With PBEsol ΔSCF on r2SCAN+rVV10 geometries, we obtain for a surface Zn atom (bonded to H and 3 O; 1.4 Å below the adsorbate-free surface's top heavy atom) beside intact adsorbed trisilylamine on hydroxylated wz-ZnO(0001) (5.6 μ-OH nm⁻²) (coverage 0.92 × 10¹⁴ cm⁻²) (remark: its lab check passed, but had no case like this; the slab has an unscreened polarization field; the slab's own field lowers the top's lines by roughly 0.2 eV against the substrate's; at best metastable, as a reacted form is lower; a bond of the surface opens) a Zn 2p3/2 CLS relative to the substrate component of 0.32 eV.